Calculations on hafnium dihydride (112) on beryllium sulfide (100), fit 2 with r2SCAN+rVV10 yield a shortest distance across the interface of 1.55 Å and an interfacial dipole of -0.216 eV.